Simulation summary

## a-InGaZnO (In:Ga:Zn = 5:1:3), In atom (bonded to 6 O; 3.76 Å from the defect) at interstitial H (charge -1; as H on metal; nearest metals Zn at 1.7 Å, Zn at 1.8 Å, Zn at 1.9 Å, In at 3.3 Å and In at 3.3 Å)
r2SCAN results
remark: such values missed their lab check, which had only other elements; a learned potential made the glass; usually not the lowest form at this charge
¹¹⁵In quadrupolar coupling constant C_Q: -168 MHz
EFG asymmetry parameter η: 0.54